Calculated properties

Q: What does HISS give for the (001) surface of Ba2SnTe3 (C2/c) (18.1 Å film)?
A: The calculated smallest valence-to-conduction band gap at the same k-point is 2.221 eV.

Task: estimate the PBEsol result for PdAg8 intermetallic (I4/mmm, #139).
Answer: average DOS within approximately ±0.4 eV of the Fermi level 0.242 states/eV per atom

Task: estimate the MACE-MPA-0 (machine-learned potential) result for YSc2Hf3Ir6 intermetallic (Immm, #71) (remark: doubtful: this method may have relaxed the cell to another structure than the given one).
Answer: bulk elastic modulus 162 GPa

Q: What does LDA give for a neutral Al-on-Mn antisite defect in ScMn4Al8 intermetallic (I4/mmm, #139) (26-atom supercell, referenced to the pure elements) (remark: doubtful: it includes the strain energy of another functional's geometry)?
A: The formation enthalpy is 0.11 eV.

Q: What does HSE06 give for the (001) face of hafnium cobalt nitride Hf2CoN2 (I4/mmm, #139) (5.8 Å thick film) (remark: doubtful)?
A: The work function φ is 3.46 eV.

Q: What does AM05 give for a substitutional Zn impurity at the Mn site in beta-NiMn (25% Zn-doped)?
A: The average DOS within approximately ±0.4 eV of the Fermi level is 0.720 states/eV per atom, the spin polarization near the Fermi level is -30.23 %, the net spin magnetic moment per cell is 13 μ_B and the highest spin magnetic moment among all atomic sites is 3.256 μ_B.

Q: What does PET-OMat-S (machine-learned potential) give for the (100) surface of Pt4Ni4Ga (I4/mmm) (7.8 Å film)?
A: The surface energy is 2.18 J m-2.

Q: What does r²SCAN give for MgSc2In intermetallic (Fm-3m, #225)?
A: The average DOS within approximately ±0.4 eV of the Fermi level is 0.736 states/eV per atom.

Task: estimate the PET-MAD-S 1.6 (machine-learned potential) result for the palladium aluminum antimonide Pd8Al2Sb (C2/m, #12) (remark: without LO-TO splitting).
Answer: top zone-centre optical mode 327 cm^-1

Task: estimate the PBEsol+U result for the (010) ordered Zr0.5Ti0.5O2 surface (P2/c, #13) (15.4 Å thick film) (remark: doubtful: it includes the strain energy of another functional's geometry).
Answer: surface energy 0.82 J m-2

Task: estimate the PBEsol+D3(BJ) result for the (100) ordered Mg0.4Cd0.6Te surface (I-4m2, #119) (9.2 Å thick film).
Answer: conduction band minimum below the vacuum level 3.55 eV

Task: estimate the PET-OMAD-S (machine-learned potential) result for Ba4CaAg intermetallic (P4/mmm, #123).
Answer: E_form -0.04 eV per atom

Q: What does SevenNet-0 (machine-learned potential) give for the (101) Zr2N2O surface (I4/mmm, #139) (7.5 Å thick film)?
A: The surface energy is 0.83 J m-2.

Task: estimate the HSE12s result for the (001) face of Au3Ag7 intermetallic (C2/m, #12) (14.3 Å thick film).
Answer: calculated band-gap energy 0.00 eV

Q: What does HSE12s give for the (100) face of calcium nickel silicide CaNiSi3 (I4mm, #107) (6.1 Å thick film)?
A: The work function φ is 4.11 eV.

Q: What does N12 give for NbAgIn2 intermetallic (P4/mmm, #123)?
A: The average DOS within approximately ±0.4 eV of the Fermi level is 0.413 states/eV per atom.